Simulation summary

compound  case  theory  remark  result
reaction Ru(C6H6)* → Ru* + C6H6* on Ru/Si-terminated CsCl-type RuSi(110)  -  harmonic transition-state theory on RPBE//rev-vdW-DF2  only an estimate, as no saddle converged  log₁₀ of the forward rate constant kf (s⁻¹) at 200 °C -9.1; log₁₀ of the forward rate constant kf (s⁻¹) at 300 °C -5.2; log₁₀ of the forward rate constant kf (s⁻¹) at 400 °C -2.5; log10 of the reverse rate coefficient in s⁻¹ per surface site at 300 °C, for unit coverages of the reacting species 13.1
the reaction CH3C(C)CHC(CH2)CH3* + O* → CH3C(C)CHC(CH)CH3* + OH* on Ru(0001)  -  harmonic transition-state theory on RPBE//rev-vdW-DF2  -  log10 of the forward rate constant in s⁻¹ at 200 °C, per site at unit coverages -2.1; log10 of the forward rate constant in s⁻¹ at 300 °C, per site at unit coverages 0.6; log10 of the forward rate constant in s⁻¹ at 400 °C, per site at unit coverages 2.5; log10 of the reverse rate coefficient in s⁻¹ per surface site at 300 °C, for unit coverages of the reacting species 1.5
SiOC(CF3)(CHC(CF3)(O))* dissociation to Si* + hfac* on the (211) facet of rhodium  hfac: hexafluoroacetylacetonate  harmonic transition-state theory on optB88-vdW//rev-vdW-DF2  the same calculation in rev-vdW-DF2 missed its lab check on barriers; the barrier may be too low, as DFT didn't follow the whole path  log₁₀ of the forward rate constant kf (s⁻¹) at 200 °C 0.3; log₁₀ of the forward rate constant kf (s⁻¹) at 300 °C 2.4; log₁₀ of the forward rate constant kf (s⁻¹) at 400 °C 3.9; log10 of the reverse rate coefficient in s⁻¹ per surface site at 300 °C, for unit coverages of the reacting species 5.3
the reaction CH3CH(CH3)O* → CH3CHCH3* + O* on Al-terminated Al3Ti(110)  -  harmonic transition-state theory on r²SCAN+rVV10//rev-vdW-DF2  the same calculation in rev-vdW-DF2 missed its lab check on barriers; the barrier may be too low, as DFT didn't follow the whole path  log₁₀ of the forward rate constant kf (s⁻¹) at 200 °C 5.7; log₁₀ of the forward rate constant kf (s⁻¹) at 300 °C 7.1; log₁₀ of the forward rate constant kf (s⁻¹) at 400 °C 8.0; log10 of the reverse rate coefficient in s⁻¹ per surface site at 300 °C, for unit coverages of the reacting species 0.8
the reaction cyclo[CH(SiH2)CHCHCHCH]* → cyclo[CH(SiH)CHCHCHCH]* + H* on Si-terminated IrSi(011) (axes b < a < c)  -  harmonic transition-state theory on rev-vdW-DF2  this method missed its lab check on barriers  log₁₀ of the forward rate constant kf (s⁻¹) at 200 °C 11.3; log₁₀ of the forward rate constant kf (s⁻¹) at 300 °C 11.7; log₁₀ of the forward rate constant kf (s⁻¹) at 400 °C 12.0; log10 of the reverse rate coefficient in s⁻¹ per surface site at 300 °C, for unit coverages of the reacting species 10.9
the reaction CH2N* → HCN* + H* on Al/Rh-terminated RhAl(110)  -  harmonic transition-state theory on optB88-vdW//rev-vdW-DF2  the same calculation in rev-vdW-DF2 missed its lab check on barriers  log₁₀ of the forward rate constant kf (s⁻¹) at 200 °C 2.3; log₁₀ of the forward rate constant kf (s⁻¹) at 300 °C 4.3; log₁₀ of the forward rate constant kf (s⁻¹) at 400 °C 5.6; log10 of the reverse rate coefficient in s⁻¹ per surface site at 300 °C, for unit coverages of the reacting species 5.4
elementary step Zn(C2H5)(hfac)* → hfac* + Zn(C2H5)* over Ir(111)  hfac: hexafluoroacetylacetonate  harmonic transition-state theory on rev-vdW-DF2  this method missed its lab check on barriers  log₁₀ of the forward rate constant kf (s⁻¹) at 200 °C 9.5; log₁₀ of the forward rate constant kf (s⁻¹) at 300 °C 10.2; log₁₀ of the forward rate constant kf (s⁻¹) at 400 °C 10.7; log10 of the reverse rate coefficient in s⁻¹ per surface site at 300 °C, for unit coverages of the reacting species 11.1; log10 of the reaction probability per gas-surface collision at 300 °C 0.0
the reaction PtO(acac)* → Pt(acac)* + O* on Pt(111)  acac: acetylacetonate  harmonic transition-state theory on r²SCAN+rVV10//rev-vdW-DF2  the same calculation in rev-vdW-DF2 missed its lab check on barriers  log₁₀ of the forward rate constant kf (s⁻¹) at 200 °C 5.6; log₁₀ of the forward rate constant kf (s⁻¹) at 300 °C 7.1; log₁₀ of the forward rate constant kf (s⁻¹) at 400 °C 8.1; log10 of the reverse rate coefficient in s⁻¹ per surface site at 300 °C, for unit coverages of the reacting species 5.9